r2SCAN+rVV10 shifted to the HSE06 gap gives VO2F (space group Pbcm) a na(589 nm) of 2.10, a refractive index along the b axis at 589 nm of 1.87 and a refractive index nc at 589 nm of 2.07.

r²SCAN predicts that SrHfO3 (space group P4/mbm) has a mh (∥ ab) of 2.9 m_0 and a hole eff. mass (c direction) of 1.0 m_0.

r²SCAN gives Hf3N (space group R-3c) a R(450 nm) of 48 %, a R(550 nm) of 47 %, a R(633 nm) of 48 % and a R(650 nm) of 48 %.

r²SCAN gives Ra2Au (space group Pnnm) a formation enthalpy of -0.52 eV/atom.

r2SCAN+SOC gives monoclinic Ag5Br2F3 (space group C2/m) a spin splitting ΔEVB of 0.00 meV, a k-linear spin-splitting coefficient of the valence band of 0.00 eV Å, a conduction-electron spin splitting of 0.00 meV and a CB spin-splitting coefficient α of 0.00 eV Å.

r²SCAN predicts that orthorhombic Sn3Ti2 (space group Cmce) has an unscreened Drude plasma frequency ħω_p of 2.22 eV, a lowest of the three principal unscreened plasma energies of 1.70 eV, a lowest bulk plasmon energy of 15.93 eV, a solar-weighted absorptance of an optically thick sample of 43 %, a luminous transmittance of a 10 nm thick film of 21 % and a spectral width of the indefinite-permittivity range of 0.00 eV.

r²SCAN gives Ca3Ni2Sn7 (space group Cmmm) a mean Bader charge on calcium atoms of 1.38 e, a mean Bader charge on nickel atoms of -0.61 e and a mean Bader charge on tin atoms of -0.42 e.

r²SCAN predicts that tetragonal Ru5WSc2B2 (space group P4/mbm) has a formation enthalpy of -0.57 eV/atom.

r2SCAN+U gives monoclinic TiNa2O2F (space group C2/m) an effective mass of electrons along the crystallographic a axis of 1.7 m_0 and an electron effective mass along b of 3.8 m_0.

r2SCAN+U predicts that tetragonal CrGeIrO6 (space group P4_2nm) has a ∂Eg/∂p of -12.3 meV/GPa, a calculated dE_g/d ln V of 3.05 eV, a calculated hydrostatic deformation potential of the lowest direct gap (dE/d ln V) of 2.87 eV, a fractional change in magnetic moment per fractional change in volume of 0.69 and a bulk modulus (K) of 248 GPa.

r2SCAN+rVV10 predicts that tetragonal AuGe4Te5 (space group I4/mmm) has a formation enthalpy of -0.01 eV/atom.

r2SCAN+rVV10 gives orthorhombic CuLa2FrS4 (space group Cmcm) an energy separation ΔE to the next valence band of 0.00 eV.

r²SCAN predicts that orthorhombic Mo3HoB7 (space group Pnma) has a R(450 nm) of 50 %, a R(550 nm) of 51 %, a R(633 nm) of 52 % and a R(650 nm) of 52 %.

r²SCAN predicts that MgAg4Au4 (space group I4/mmm) has a R(450 nm) of 53 %, a R(550 nm) of 81 %, a R(633 nm) of 89 % and a R(650 nm) of 90 %.

r²SCAN predicts that rhombohedral IrK4O6 (space group R-3c) has an iridium site moment of 0.31 μB.

r2SCAN+rVV10 gives orthorhombic Bi3LaO4I4 (space group Amm2) an electron effective mass along b of 0.22 m_0, an effective mass of electrons along the crystallographic a axis of 0.23 m_0 and an effective mass of electrons along the crystallographic c axis of 0.77 m_0.